P63mc phase of ZnO incorporating 2.6×10²¹ V atoms per cm³ in place of 6.25% of its Zn atoms, without spin-orbit coupling, periodic arrangement of neutral dopant atoms, undoped bulk r2SCAN cell dimensions by LAK on r²SCAN geometries (remark: not checked against measurements) -> mean energy of the second-lowest minority-spin V d level in the conduction band (above the valence band edge) 4.81 eV, bottom of the second-lowest minority-spin V d level in the conduction band (above the valence band edge) 4.32 eV, top of the second-lowest minority-spin V d level in the conduction band (above the valence band edge) 5.32 eV, filling of the second-lowest minority-spin V d level in the conduction band 0.0 %, share on V of the second-lowest minority-spin V d level in the conduction band 73 %